## interstitial B at the Σ5 (310)[001] symmetric tilt grain boundary in fluorite CoSi2, 1.12 solute atoms per nm²
r2SCAN results
remark: not checked against measurements; a lower structure may exist
segregation energy from the same sort of site in bulk CoSi₂ (negative if bound) at the most stable site: -1.08 eV